Computed values

BiSbTe3, sheet, +1.5% biaxial strain in its plane by DFT-PBEsol -> ionization potential (IP) 5.26 eV
Sc2SeTe2, sheet by DFT-PBE -> ionization potential (IP) 5.29 eV
gallium nitride, nanosheet by DFT-PBEsol -> ionization potential (IP) 5.39 eV
PbO, sheet, +2% uniaxial strain along a shortest lattice vector by DFT-HSE06 -> ionization potential (IP) 5.27 eV
ordered WSe1.5S0.5, nanosheet, uniaxially strained by +3% along a shortest lattice vector by DFT-PBE -> ionization potential (IP) 5.25 eV
NiSnBr4, nanosheet by DFT-r2SCAN -> ionization potential (IP) 5.91 eV
antimony trisulfide, nanosheet by DFT-PBE -> ionization potential (IP) 5.89 eV
Sn2Ge2P2IBr, nanosheet, +0.75% in-plane biaxial strain by DFT-PBE (remark: doubtful) -> ionization potential (IP) 5.27 eV